DFT results

InGa2N3 (Cmc21) by DFT-r2SCAN -> mean electron effective mass 0.14 m_e
triclinic Li₂Sr₆Cr₂ON₈ (P-1) by GW (G0W0@r2SCAN) -> theoretical band gap 3.13 eV
hexagonal Sc₃Ru₃Ga₂B (P-62m) by DFT-r2SCAN -> unscreened plasma energy of free electrons 2.83 eV, lowest plasmon 14.56 eV, sunlight absorbed by an opaque piece 49 %, daylight through a 10 nm film 25 %, width of hyperbolic range 0.00 eV, mean interband ε2 from 800 to 2500 nm 22
triclinic BaAsSe₂F (P-1) by r2SCAN+rVV10 -> bulk modulus 24 GPa
orthorhombic BaSrCu₄ (Immm) by DFT-r2SCAN -> resistivity times mean free path along worst axis 25.8 ×10⁻¹⁶ Ω m²
Ba2GdRuO6 (Fm-3m) by DFT-r2SCAN -> electrons per atom (filled shells, Ru 4d) 5.5, band centre from the valence band top (filled shells, Ru 4d) -4.17 eV, electrons per atom (filled shells, O 2p) 5.0, band centre from the valence band top (filled shells, O 2p) -2.53 eV
monoclinic Ba₄AuI₂Br (P2/m) by DFT-HSE06 -> theoretical band gap 0.00 eV
orthorhombic RbMgIn₂Cl₅ (Immm) by DFT-HSE06 -> theoretical least direct gap 3.94 eV, theoretical band gap with spin-orbit coupling 3.92 eV
rhombohedral Y₂InAs (R-3m) by r2SCAN+rVV10 -> field gradient Vzz (Y) 0.87 ×10²¹ V/m², field gradient's asymmetry (Y) 0.00, field gradient Vzz (In) -26.7 ×10²¹ V/m², field gradient's asymmetry (In) 0.00, quadrupole coupling size (In) 498 MHz, highest NQR line (In) 83.0 MHz
Sr2MgBiSb (Cmc21) by r2SCAN+rVV10 -> theoretical band gap 1.14 eV
tetragonal Mg₂FePt₉ (P4/mmm) by r2SCAN + spin-orbit coupling -> magnetic anisotropy constant -0.26 MJ/m³, magnetic anisotropy energy -0.29 meV per magnetic atom
trigonal BaSrMgCl₆ (P-31c) by DFT-HSE06 -> theoretical band gap 6.72 eV
rhombohedral NaGdSe₂ (R-3m) by r2SCAN+rVV10 -> distance to the next valence band of its spin 0.00 eV
SrGeSe3 (C2/m) by r2SCAN+rVV10 -> distance to the next valence band 0.44 eV
monoclinic CaSc₃Zr₂N₆ (C2/m) by DFT-r2SCAN -> reflectance (450 nm) 27 %, reflectance (550 nm) 22 %, reflectance (633 nm) 15 %, reflectance (650 nm) 14 %
monoclinic C₁₃H₁₆BNO₂ (C2/c) by r2SCAN+rVV10 -> formation energy -0.21 eV/atom